Calculated properties

| crystal | system | functional | remark | result |
|---|---|---|---|---|
| amorphous InZnO_x (In/Zn = 1/1) | In atom (bonded to 5 O at 2.05 to 2.58 Å), defect-free, quenched sample 7 | HSE06 on r2SCAN geometries | such values missed their lab check, which had only other elements; a learned potential made the glass | indium-115 quadrupolar coupling C_Q -168 MHz |
| amorphous 10:1:1 indium-gallium-zinc oxide | In atom (bonded to 6 O at 2.03 to 2.27 Å), defect-free, quenched sample 7 | r2SCAN | such values missed their lab check, which had only other elements; a learned potential made the glass | indium-115 quadrupolar coupling C_Q -101 MHz; EFG asymmetry parameter η 0.82 |
| amorphous InZnO_x (In/Zn = 2/1) | In atom (bonded to 6 O at 2.15 to 2.23 Å), defect-free, quenched sample 5 | HSE06 on r2SCAN geometries | such values missed their lab check, which had only other elements; a learned potential made the glass; the sign means little, as η is near 1 | indium-115 quadrupolar coupling C_Q -146 MHz |
| amorphous InGaO_x (In/Ga = 2/1) | In atom (neighbours O at 2.03, 2.04, 2.08, 2.25 and 2.27 Å; nearest metal In at 3.14 Å; 2.27 Å from the defect) at an O vacancy (charge +2; the missing O was bonded to 4 In; nearest metals In at 2.3 Å, In at 2.3 Å, In at 2.5 Å, In at 2.7 Å and Ga at 3.8 Å) | HSE06 on r2SCAN geometries | such values missed their lab check, which had only other elements; a learned potential made the glass | indium-115 quadrupolar coupling C_Q -364 MHz; EFG asymmetry parameter η 0.38 |
| amorphous 3:2:1 indium-gallium-zinc oxide | In atom (bonded to 5 O; 2.48 Å from the defect) at an O vacancy (charge 0; the missing O was bonded to 1 In, 1 Ga and 1 Zn; nearest metals Zn at 1.5 Å, Ga at 1.7 Å, In at 2.5 Å, In at 3.1 Å and Ga at 3.4 Å) | HSE06 on r2SCAN geometries | such values missed their lab check, which had only other elements; a learned potential made the glass | indium-115 quadrupolar coupling C_Q 212 MHz |
| amorphous 5:1:3 indium-gallium-zinc oxide | In atom (bonded to 6 O; 2.62 Å from the defect) at two interstitial H from a split H2 (charge 0; as one H on metal and a hydroxyl; the metals nearest to either H are Zn at 1.7 Å, Zn at 2.0 Å, In at 2.5 Å, In at 2.6 Å and In at 2.6 Å) | LAK on r2SCAN geometries | such values missed their lab check, which had only other elements; a learned potential made the glass; the sign means little, as η is near 1 | indium-115 quadrupolar coupling C_Q -189 MHz |
| amorphous 1:4:1 indium-gallium-zinc oxide | In atom (bonded to 6 O at 2.12 to 2.27 Å), defect-free, quenched sample 7 | HSE06 on r2SCAN geometries | such values missed their lab check, which had only other elements; a learned potential made the glass | indium-115 quadrupolar coupling C_Q 124 MHz |
| amorphous InGaO_x (In/Ga = 1/5) | In atom (neighbours O at 2.12, 2.14, 2.14, 2.16, 2.22 and 2.43 Å; nearest metal Ga at 3.09 Å; 3.91 Å from the defect) at interstitial H (charge +1; as a hydroxyl; nearest metals Ga at 2.5 Å, Ga at 2.6 Å, In at 2.8 Å, Ga at 2.8 Å and Ga at 2.8 Å) | HSE06 on r2SCAN geometries | such values missed their lab check, which had only other elements; a learned potential made the glass; includes a lasting rearrangement of the glass | indium-115 quadrupolar coupling C_Q 296 MHz; EFG asymmetry parameter η 0.02 |